Formula, Symmetry, System, Method, Remark, Result
tetragonal Ta3Mo5, "I4mm, #107", -, BEEF-vdW, -, density of states within about 0.2 eV of the Fermi energy 0.508 states/eV per atom
V4W5, I4/mmm, "(110) surface, 13.0 Å film", HSE06, -, density of states within about 0.2 eV of the Fermi energy 0.656 states/eV per atom
orthorhombic AuSn, "Pnma, #62", "(100) surface plane, 17.3 Å thick", LDA, -, density of states within about 0.2 eV of the Fermi energy 0.478 states/eV per atom
orthorhombic BaNiGe, "Cmce, #64", "(001) surface plane, 11.6 Å thick", optPBE-vdW, -, density of states within about 0.2 eV of the Fermi energy 0.960 states/eV per atom
ω-Ti, -, "(10-11) surface plane, 20.5 Å thick", LDA, -, density of states within about 0.2 eV of the Fermi energy 1.262 states/eV per atom
SrAl, -, "(11-20) film, about 9 Å thick", BEEF-vdW, -, density of states within about 0.2 eV of the Fermi energy 1.078 states/eV per atom
tetragonal LaCuIrGe2, "I-4m2, #119", "(100) surface plane, 8.3 Å thick", rev-vdW-DF2, -, density of states within about 0.2 eV of the Fermi energy 0.600 states/eV per atom
TiAu2Al, -, "slab model of the (110) surface, ~9 Å thick, outermost Al replaced by Tl", LDA, -, density of states within about 0.2 eV of the Fermi energy 0.720 states/eV per atom
tetragonal RhPt2Al3, "P4/mmm, #123", "(110) surface plane, 10.3 Å thick", optB86b-vdW, -, density of states within about 0.2 eV of the Fermi energy 0.309 states/eV per atom
NbRuP, Pnma, "(001) surface, 3.6 Å film", PBEsol, -, density of states within about 0.2 eV of the Fermi energy 1.059 states/eV per atom
YPd2Si2, -, "slab model of the (100) surface, ~8 Å thick, outermost Pd replaced by Ni", HSE06, doubtful, density of states within about 0.2 eV of the Fermi energy 0.435 states/eV per atom
Nb2MoTe6, C2/m, "sheet, 1 layer", LDA, -, density of states within about 0.2 eV of the Fermi energy 0.364 states/eV per atom
tetragonal Zr3Pd2In, "P4/mmm, #123", -, PBEsol, -, density of states within about 0.2 eV of the Fermi energy 0.881 states/eV per atom
cubic ScZrNi2, "Fm-3m, #225", "(110) surface plane, 6.7 Å thick", optB86b-vdW, -, density of states within about 0.2 eV of the Fermi energy 0.825 states/eV per atom
Mo2Pd3, -, "slab model of the (001) surface, ~10 Å thick ({100} of the parent cubic lattice), outermost Pd replaced by Ni", vdW-DF3-opt1, -, density of states within about 0.2 eV of the Fermi energy 1.083 states/eV per atom
orthorhombic TiNb2Ru6Al3, "Immm, #71", "(001) surface plane, 19.4 Å thick", PBEsol, -, density of states within about 0.2 eV of the Fermi energy 0.432 states/eV per atom
Au2Ag8In, C2/m, "(110) surface, 7.9 Å film", r2SCAN+rVV10+SOC, doubtful, density of states within about 0.2 eV of the Fermi energy 0.334 states/eV per atom
Ti3RhZn2, P4mm, "(110) surface, 6.6 Å film", BLYP, -, density of states within about 0.2 eV of the Fermi energy 1.228 states/eV per atom
Fe4Ge, -, "(110) film, about 9 Å thick", HSE06, -, density of states within about 0.2 eV of the Fermi energy 0.370 states/eV per atom; degree of spin polarisation around E_F -20.36 %; maximum local spin moment 3.146 μB
cubic Pd2AuBi, "Fm-3m, #225", "(110) surface plane, 4.6 Å thick", HISS, doubtful, density of states within about 0.2 eV of the Fermi energy 0.445 states/eV per atom
tetragonal Pt4Au5, "I4/mmm, #139", "(110) surface plane, 18.1 Å thick", HSE06, -, density of states within about 0.2 eV of the Fermi energy 0.499 states/eV per atom
tetragonal Y2Sc2CSb2, "I4/mmm, #139", "(100) surface plane, 11.1 Å thick", HSEsol, -, density of states within about 0.2 eV of the Fermi energy 0.647 states/eV per atom
La8Zn, -, "slab model of the (110) surface, approx. thickness: 8 Å, orientation: {100} (parent cubic basis)", mTASK, -, density of states within about 0.2 eV of the Fermi energy 0.939 states/eV per atom
tetragonal Sr2CuO2ClBr, "I4mm, #107", "(100) surface plane, 9.8 Å thick", vdW-DF3-opt2, -, density of states within about 0.2 eV of the Fermi energy 0.323 states/eV per atom